Simulation summary

* LiSrCa<sub>3</sub>GaAs<sub>4</sub> (Cm): GGA-PBE enthalpy of mixing ΔH<sub>mix</sub> from the Cm end members LiCa<sub>4</sub>GaAs<sub>4</sub> and LiSr<sub>4</sub>GaAs<sub>4</sub> -5.098 meV per atom